DFT results

[harmonic transition-state theory on optB88-vdW//rev-vdW-DF2] CH3OH(ad) → CH3O(ad) + H(ad) on EtCp/Ru(0001) (EtCp precoverage 1.3 × 10¹⁴ cm⁻²), cell cross-section 1.59 nm^2 (remark: the same calculation in rev-vdW-DF2 missed its lab check on clean surfaces' barriers): log10(kf/s⁻¹) at 200 °C = 8.4, log10(kf/s⁻¹) at 300 °C = 9.1, log10(kf/s⁻¹) at 400 °C = 9.6, log10 of the reverse rate coefficient in s⁻¹ per surface site at 300 °C, for unit coverages of the reacting species = 3.7
[harmonic transition-state theory on optB88-vdW//rev-vdW-DF2] *CH2C(C)O → *CHC(C)O + *H over Mo(110) (remark: the same calculation in rev-vdW-DF2 missed its lab check on barriers): log10(kf/s⁻¹) at 200 °C = 2.9, log10(kf/s⁻¹) at 300 °C = 4.6, log10(kf/s⁻¹) at 400 °C = 5.9, log10 of the reverse rate coefficient in s⁻¹ per surface site at 300 °C, for unit coverages of the reacting species = 5.0